Computed values

Compound; Case; Theory; Remark; ⁷¹Ga quadrupolar coupling constant C_Q [MHz]
amorphous InGaZnO4 of low density (5.24 g/cm³); Ga atom (bonded to 5 O at 1.87 to 1.97 Å), defect-free, quenched sample 1; HSE06 on r2SCAN geometries; "such values missed their lab check; a learned potential made the glass"; 10.3